1. tetragonal HfTiMoCo (P4mm): r²SCAN lowest q = 0 optical phonon frequency ν_opt (minus sign if imaginary) 109.3 cm^-1
2. rhombohedral Pb₂S₃ (R-3m), at the lattice parameters of Sn₂S₃: r2SCAN+rVV10 lowest q = 0 optical phonon frequency ν_opt (minus sign if imaginary) 39.32 cm^-1